Calculated properties

When K2ZnCdSTe2 (Cm) is calculated with HSE, the calculated smallest direct gap is 2.530 eV.

When Ti2Na2RbCsO6 (Amm2, no. 38) (+1.2% uniaxial strain along [100]) is calculated with WC, the calculated smallest direct gap is 3.598 eV.

We ran MS-PBEl on Zn2MgSeTe2 (P3m1, no. 156) (+2.4% uniaxial strain along [0001]) and found that its calculated smallest direct gap is 0.831 eV.

When Bi2Au2O2SSe (P4mm, no. 99) is calculated with LDA (remark: doubtful: the gap is so narrow that the bands may be crossed or inverted), the calculated smallest direct gap is 0.434 eV.

When YGe2TaO8 (I-4m2, no. 119) (on the lattice of ScGe2TaO8) is calculated with HSE, the calculated smallest direct gap is 5.780 eV.

When NbRb3Se4 (I-43m, no. 217) is calculated with HSE, the calculated smallest direct gap is 2.704 eV and the hole mass (harmonic mean over directions) is 1.244 m_e.

When stannite-type copper zinc germanium sulfide (+0.8% uniaxial strain along [001]) is calculated with WC, the calculated smallest direct gap is 0.419 eV. In experiments on unstrained Cu2ZnGeS4 (stannite, I-42m), the band gap is 2.25 eV (300 K, direct).

When Hg4SSe3 (Cm, no. 8) (on the lattice of Cd4SSe3) is calculated with revM11, the calculated smallest direct gap is 3.948 eV.